{"compound": "trigonal ordered InSe0.25S0.75", "space_group": "P3m1", "method": "PBE+D3(BJ)", "lowest optical phonon at the zone centre (negative if imaginary) [cm⁻¹]": 20.08}
{"compound": "Zn3CoBr8", "system": "two-dimensional crystal", "method": "r2SCAN meta-GGA", "net magnetic moment [μB/atom]": 0.2}